Simulation summary

* In₆Pd [No. 123], neutral In vacancy defect (Vac_In) (site 2 of 3), 28-atom supercell, Pd-rich conditions: r2SCAN (remark: doubtful) E_f 0.2 eV
* AsSb₂Sn₃ [No. 139], neutral Sn vacancy defect (Vac_Sn) (next to 1 As and 5 Sb), 30-atom cell, μ_i = μ_i(pure element): HSE06 (remark: doubtful: it includes the strain energy of another functional's geometry) E_f 1.0 eV
* SnSTe [C2], neutral H interstitial, 24-atom cell, from the pure elements: HSE06 (remark: doubtful: it includes the strain energy of another functional's geometry) E_f 0.0 eV
* Ga₃InSe₄ [No. 25], neutral Ga on the In site (Ga_In), 32-atom cell, μ_i = μ_i(pure element): r2SCAN+D3(BJ) (remark: doubtful: it includes the strain energy of another functional's geometry) E_f 0.0 eV
* Ge₃S₂Se₂Sn [No. 160], neutral Sn on the Ge site (Sn_Ge) (site 3 of 3), 32-atom cell, μ_i = μ_i(pure element): BEEF-vdW (remark: doubtful: it includes the strain energy of another functional's geometry) E_f 0.0 eV
* MgO₂Zn [No. 186], neutral O vacancy defect (Vac_O) (next to 3 Mg and 1 Zn), 32-atom cell, μ_i = μ_i(pure element): PBEsol E_f 5.4 eV
* As₂In₄PSb [No. 115], neutral P vacancy defect (Vac_P), 32-atom cell, μ_i = μ_i(pure element): PET-OMat-S (machine-learned potential) E_f 2.0 eV
* RuSi₃Sr [No. 107], neutral Si on the Ru site (Si_Ru), 25-atom cell, μ_i = μ_i(pure element): r2SCAN+SOC (remark: doubtful: it includes the strain energy of another functional's geometry) E_f 1.1 eV
* Ti10PtSb5 [I422], neutral Ti-on-Sb antisite (next to 10 Ti), 32-atom cell, from the pure elements: OFR2 (remark: doubtful: it includes the strain energy of another functional's geometry) E_f 2.1 eV
* Al₄In₂P₅Sb [No. 156], neutral Al vacancy defect (Vac_Al) (site 4 of 4), 36-atom cell, μ_i = μ_i(pure element): PBEsol (remark: doubtful) E_f 4.3 eV
* InGa6P3Sb4 [Cm], neutral In-on-P antisite (site 2 of 3), 42-atom cell, from the pure elements: PBEsol (remark: doubtful) E_f 1.7 eV
* TiV₇ [No. 166], neutral vanadium vacancy defect (Va_V) (next to 1 Ti and 7 V), 32-atom supercell, Ti-rich conditions: SevenNet-0 (machine-learned potential) E_f 2.0 eV
* Pt₄Sb₄Zr₃ [No. 121], neutral Zr vacancy defect (Vac_Zr) (site 2 of 2), 33-atom cell, μ_i = μ_i(pure element): PET-OMat-S (machine-learned potential) E_f 3.1 eV
* Al6As5Sb [C222], neutral Al vacancy (next to 4 As), 24-atom cell, from the pure elements: r2SCAN+D4 E_f 4.3 eV
* Mg₁₁NiSr [No. 12], neutral Ni vacancy defect (Vac_Ni), 52-atom cell, μ_i = μ_i(pure element): PBEsol E_f 0.8 eV
* PdRuV₆ [No. 200], neutral vanadium on the Ru site, 32-atom cell, μ_i = μ_i(pure element): r2SCAN E_f 1.1 eV
* AlIn₅PSb₅ [No. 1], neutral Al on the In site (Al_In) (site 1 of 5), 36-atom cell, μ_i = μ_i(pure element): MACE-MPA-0 (machine-learned potential) E_f -0.2 eV
* HfS₂SnTe₂ [No. 164], neutral Sn on the Hf site (Sn_Hf), 24-atom cell, μ_i = μ_i(pure element): optB88-vdW E_f 3.2 eV
* Fe15Si [Pm-3m], neutral Si-on-Fe antisite (site 1 of 4), 32-atom cell, Fe-rich: PBEsol E_f 0.1 eV
* AgInS₂ [No. 160], neutral S vacancy defect (Vac_S) (6-fold site), 28-atom cell, μ_i = μ_i(pure element): PET-OMat-S (machine-learned potential) E_f 1.4 eV
* Au₄Cu₃In [No. 12], neutral Cu vacancy defect (Vac_Cu) (next to 8 Au and 4 Cu), 32-atom cell, μ_i = μ_i(pure element): r2SCAN E_f 0.4 eV
* AgCa₂Ge₃Zn₄ [No. 115], neutral Zn on the Ca site (Zn_Ca), 30-atom cell, μ_i = μ_i(pure element): PBEsol E_f 2.8 eV
* CdMg₄O₈Zn₃ [No. 156], neutral Zn on the Mg site (Zn_Mg) (site 4 of 4), 48-atom cell, μ_i = μ_i(pure element): r2SCAN E_f 2.4 eV
* LaSb₂Ti [No. 129], neutral Ti on the La site (Ti_La), 32-atom cell, μ_i = μ_i(pure element): N12 (remark: doubtful: it includes the strain energy of another functional's geometry) E_f 3.2 eV
* Cd3S2Te [Cm], neutral S vacancy (site 1 of 4), 36-atom cell, from the pure elements: vdW-DF-cx (remark: doubtful: it includes the strain energy of another functional's geometry) E_f 2.9 eV
* MgNiSi [No. 139], neutral Si vacancy defect (Vac_Si), 30-atom cell, μ_i = μ_i(pure element): LDA (remark: doubtful: it includes the strain energy of another functional's geometry) E_f 1.8 eV
* Ag₁₅BiIn₄ [No. 123], neutral In vacancy defect (Vac_In) (site 1 of 2), 40-atom cell, μ_i = μ_i(pure element): mBEEF (remark: doubtful: it includes the strain energy of another functional's geometry) E_f 0.7 eV
* VIrCoGa [F-43m], neutral Ga vacancy, 32-atom cell, from the pure elements: r2SCAN E_f 2.8 eV
* In₆Mg₂Sr [No. 71], neutral Sr vacancy defect (Vac_Sr), 36-atom cell, μ_i = μ_i(pure element): r2SCAN E_f 2.4 eV
* FeNi₈Pt₃ [No. 10], neutral Fe on the Pt site (Fe_Pt) (next to 2 Fe and 10 Ni), 24-atom cell, μ_i = μ_i(pure element): r2SCAN E_f 0.4 eV
* S₃Zr₂ [No. 163], neutral S self-interstitial (Sᵢ), 40-atom supercell, S-rich conditions: optPBE-vdW (remark: doubtful: it includes the strain energy of another functional's geometry) E_f 1.5 eV
* AgAu₅Ga₂ [No. 140], neutral Ga vacancy defect (Vac_Ga), 32-atom cell, μ_i = μ_i(pure element): PBEsol E_f 0.4 eV